DFT results

Crystal; Space group; System; Theory; Remark; Transverse orbital magnetoresistance Δρ/ρ at Bλ = 100 T nm (averaged over three axes) [%]; Transverse orbital magnetoresistance Δρ/ρ at Bλ = 1000 T nm (averaged over three axes) [%]; Relative resistivity change from orbital motion in a longitudinal magnetic field, averaged over three axes at Bℓ = 100 T nm [%]; Relative resistivity change from orbital motion in a longitudinal magnetic field, averaged over three axes at Bℓ = 1000 T nm [%]
ScPdSn; P-62c; r2SCAN structure; PBEsol + Boltzmann transport with a constant mean free path; not checked against measurements; 2.8; 67; 0.84; 16